DFT results

Within PBEsol+D3(BJ), the O_{N} defect (next to 2 Al and 2 Ga) in Al2 Ga1 In1 N4 in Amm2, #38 (on 1 of 32 sublattice sites) is found to have a calculated largest gap near EF of 1.465 eV and a calculated highest occupied to lowest unoccupied eigenvalue gap of 0.000 eV. The S_{O} defect (next to 2 Ge and 1 Sn) in Ge1 O4 Sn1 in Cmmm, #65 (on 1 of 16 sublattice sites) was studied in HSE, where its calculated largest gap near EF equals 1.711 eV and its calculated highest occupied to lowest unoccupied eigenvalue gap equals 1.711 eV.